DFT results

Zn2CdF2Br4 (I4/mmm)
functional: PET-MAD-S 1.6 (machine-learned potential)
heat of formation: -1.46 eV/atom

MgPt3N3F3 (Pm)
functional: GGA-PBE
heat of formation: -0.45 eV/atom

α-Si3N4 (P31c)
functional: GGA-PBEsol
heat of formation: -1.22 eV/atom
experiment: formation enthalpy -828.9 kJ/mol, or -1.227 eV/atom (α)

ordered PbS₀.₅Se₀.₅ (Cm)
functional: PET-OMAD-S (machine-learned potential)
heat of formation: -0.49 eV/atom

ordered LuAl₀.₅Ga₀.₅O₃ (Cm)
functional: MACE-MPA-0 (machine-learned potential)
heat of formation: -3.10 eV/atom

In₄Ga₂SeS₅, nanosheet
functional: GGA-PBEsol
remark: doubtful: it includes the strain energy of another functional's geometry
heat of formation: -0.53 eV/atom

ordered Mg₀.₅Zn₀.₅ (C2/m)
functional: PET-MAD-S 1.6 (machine-learned potential)
heat of formation: -0.08 eV/atom
experiment: MgZn (phase not stated): formation enthalpy -4 kcal/mol (298 K)

ordered Mg₀.₂₅Cd₀.₂₅Zn₀.₅O (I4̄2m)
functional: GGA-PBEsol
heat of formation: -1.66 eV/atom

In₃Sb₃SeS₈ (Cm)
functional: MACE-MPA-0+D3(BJ) (machine-learned potential)
heat of formation: -0.51 eV/atom

ordered Si₀.₅Ge₂.₅N₄ (R3̄m)
functional: PET-OMat-S+D3(BJ) (machine-learned potential)
heat of formation: -0.32 eV/atom

Cu₃AgCl₄ (P4̄3m)
functional: revPBE
heat of formation: -0.45 eV/atom

Au₂SiP₂ (Cmcm)
functional: DFT-LDA
heat of formation: 0.12 eV/atom

GeSb₂Se₄ (R3m)
functional: vdW-DF2
heat of formation: -0.29 eV/atom

alpha-magnesium hydride
functional: PBE+D3
remark: doubtful: it includes the strain energy of another functional's geometry
heat of formation: -0.24 eV/atom
experiment: formation enthalpy -74.5 kJ/mol (rutile type, 298 K)

Ti2ZrSnO8 (I-4)
functional: SevenNet-l3i5 (machine-learned potential)
heat of formation: -2.68 eV/atom

SnSSe (C2/m)
functional: r2SCAN meta-GGA
remark: doubtful: it includes the strain energy of another functional's geometry
heat of formation: -0.46 eV/atom

ordered HfSeTe₀.₇₅S₀.₂₅ (P3m1), nanosheet, layer count 1
functional: optB88-vdW
remark: doubtful: it includes the strain energy of another functional's geometry
heat of formation: -1.17 eV/atom

CoNiCu2 (I-4m2)
functional: SevenNet-0 (machine-learned potential)
heat of formation: 0.10 eV/atom

3R-zirconium dichloride, nanosheet, layer count 1
functional: DFT-LDA
remark: doubtful: it includes the strain energy of another functional's geometry
heat of formation: -2.04 eV/atom

α2-Ti₃Ga
functional: r2SCAN+SOC
remark: doubtful: it includes the strain energy of another functional's geometry
heat of formation: -0.36 eV/atom

PdTeSe (P3m1)
functional: BLYP
remark: doubtful: it includes the strain energy of another functional's geometry
heat of formation: -0.16 eV/atom

δ-titanium dihydride
functional: r2SCAN meta-GGA
heat of formation: -0.55 eV/atom
experiment: formation enthalpy -144 kJ/mol, or -0.497 eV/atom (cubic, 298 K)

ordered Sn₀.₅Si₀.₅O₂ (P2₁)
functional: GGA-PBE
heat of formation: -2.04 eV/atom

ordered PtGe₀.₅Si₀.₅ (Pmma)
functional: GGA-PBE
heat of formation: -0.47 eV/atom

TaZrN (P4/nmm)
functional: GGA-PBE
remark: doubtful: it includes the strain energy of another functional's geometry
heat of formation: -0.84 eV/atom

ordered Si₀.₂₅Ge₀.₇₅ (Cm)
functional: r2SCAN meta-GGA
heat of formation: 0.08 eV/atom

ordered InTe₀.₅Se₀.₅ (R3m), nanosheet, layer count 1
functional: rev-vdW-DF2
heat of formation: -0.33 eV/atom

TiPdSi₂ (Pmn2₁)
functional: GGA-PBE
remark: doubtful: it includes the strain energy of another functional's geometry
heat of formation: -0.50 eV/atom

Cs₆OCl₄ (R3̄c)
functional: r2SCAN meta-GGA
heat of formation: -1.97 eV/atom

ordered Ga₀.₃₇₅Al₀.₆₂₅Sb₀.₂₅As₀.₇₅ (Cm)
functional: GGA-PBE
heat of formation: -0.35 eV/atom

FeTeS (Pmn2₁)
functional: PET-OMat-S (machine-learned potential)
heat of formation: -0.27 eV/atom

TiWAlSn₃ (Cc)
functional: PET-OMAD-S (machine-learned potential)
heat of formation: -0.04 eV/atom